Calculated properties

- Ag1 Pd4 (C2/m, No. 12), copper at the palladium position (CuPd) (next to 4 Ag and 8 Pd), 1/28 substitution: HSE06 (remark: doubtful: it includes the strain energy of another functional's geometry) substitution energy -0.32 eV
- chalcopyrite zinc germanium diarsenide, tin at the germanium position (SnGe), 1/8 substitution: N12 substitution energy 0.04 eV